wolframite-type MgWO4 (space group P2/c), +1% biaxial strain in the (001) plane
functional: DFT (PBEsol)
lowest optical-branch frequency at the BZ center (negative for an imaginary mode): 94.36 cm^-1

VAgBaKSe4 (space group I-4, No. 82)
functional: DFT (r2SCAN)
lowest optical-branch frequency at the BZ center (negative for an imaginary mode): 24.80 cm^-1

CdAuRhY (space group Pmmm, No. 47)
functional: DFT (PBEsol)
lowest optical-branch frequency at the BZ center (negative for an imaginary mode): 57.14 cm^-1

VSiO2 (space group R-3m)
functional: DFT (r2SCAN)
lowest optical-branch frequency at the BZ center (negative for an imaginary mode): 215.9 cm^-1

Pt3ZrS8 (space group P-3m1, No. 164)
functional: PET-OMat-S+D3(BJ) (machine-learned potential)
lowest optical-branch frequency at the BZ center (negative for an imaginary mode): -110.2 cm^-1

Ga3AlRb4Si2Ge2 (space group Imm2, No. 44), +2.4% uniaxial strain along [001]
functional: PET-MAD-S 1.6+D3(BJ) (machine-learned potential)
lowest optical-branch frequency at the BZ center (negative for an imaginary mode): 48.19 cm^-1

Sn2AuNi2 (space group P3m1, No. 156), at 9 GPa
functional: MACE-MPA-0 (machine-learned potential)
lowest optical-branch frequency at the BZ center (negative for an imaginary mode): 86.62 cm^-1

Zn2CaPBr3 (space group Pm, No. 6)
functional: DFT (r2SCAN)
lowest optical-branch frequency at the BZ center (negative for an imaginary mode): 37.98 cm^-1
average ε∞: 4.398
directionally averaged long-wavelength refractive index: 2.097